| compound | symmetry | system | theory | remark | equilibrium activation energy for diffusion by the Nb vacancy mechanism, relative to its most stable site (Nb-rich limit) [eV] | N-rich equilibrium activation enthalpy of diffusion via V_Nb, with its most stable site as the zero of energy [eV] |
|---|---|---|---|---|---|---|
| niobium nitride Nb2N | P-31m, No. 162 | Na solute, rich limits set by the pure elements or spontaneous vacancies, ignoring other compounds | optB86b-vdW on r2SCAN geometries | the same calculation in r2SCAN missed its lab check | 6.28 | 4.71 |